Calculated properties

At the MACE-MPA-0+D3(BJ) (machine-learned potential) level, SrHOBr (C2/m) shows a volume of 20.6 Å³/atom.

According to PET-OMat-S (machine-learned potential), the Li-Y compound Li5Y3 (Amm2) has a volume of 24.9 Å³/atom.

At the HSE06 level, ordered Mg0.5Hg0.5Te (Pmn21) shows a volume of 34.5 Å³/atom.

At the PET-MAD-S 1.6 (machine-learned potential) level, Zn3Pd5 (Cmmm) shows a volume of 14.2 Å³/atom.

At the PET-OMAD-S (machine-learned potential) level, HfCuZn4 (Cmmm) shows a volume of 14.6 Å³/atom.

According to MACE-MPA-0 (machine-learned potential), the Ca-Mg-Co-Rh compound Ca4Mg2Co3Rh (C2) has a volume of 21.8 Å³/atom.

At the r2SCAN level, the Co-Ni-Cu-Ru compound Co4Ni4CuRu5 (Pm) (remark: doubtful) shows a volume of 12.1 Å³/atom.

According to r2SCAN, Al5GaP5As (P1) has a volume of 20.9 Å³/atom.

According to MACE-MPA-0 (machine-learned potential), the Cr-Ir-Ru compound CrIr4Ru (Amm2) has a volume of 14.0 Å³/atom.

According to r2SCAN, the Pd-Au-Cu-Sn compound Pd3AuCu2Sn8 (Pm) has a volume of 21.2 Å³/atom.

At the EAM (force field) level, the Ti-Pd compound Ti3Pd5 (P4/mmm) (remark: doubtful: it relaxed to a cell whose proportions differ from the given one's by over 8%) shows a volume of 16.4 Å³/atom.

At the r2SCAN+D3(BJ) level, RuIrO4 (ruthenium iridium oxide) (I41md) shows a volume of 10.4 Å³/atom.